{"formula": "Ba3SrAu2O", "sg": "Immm", "xc": "TM", "remark": "doubtful: it includes the strain energy of another functional's geometry", "alloy formation enthalpy from the I4/mmm parent compounds Ba₄Au₂O and Sr₄Au₂O [meV per atom]": -15.21}
{"formula": "Au₂Sr₂Ba₂O", "sg": "I4/mmm", "xc": "HSE06", "remark": "doubtful: it includes the strain energy of another functional's geometry", "alloy formation enthalpy from the I4/mmm parent compounds Ba₄Au₂O and Sr₄Au₂O [meV per atom]": 60.91}